Computed values

We ran rev-vdW-DF2 on the band of the Hf-Cl stretch of Cl bonded to Hf (the lower in wavenumber of 2 such; one mode per cell) at the reacting site after the step Si-O-H* + HfCl4 → Si-O-HfCl3* + HCl (earlier: SiCl4 binds at O-H and loses Cl as HCl, then H2O replaces the grafted group's Cl with OH, releasing HCl (three times)) on low-cristobalite SiO2(101) (single-silanol coverage: 4.9 nm⁻²) (simulation cell of 1.6 nm²) (remark: such values missed their lab check in r2SCAN+rVV10; the product may have lower forms; less sure, as it couples to atoms that were held) and found that its harmonic wavenumber is 314 cm-1.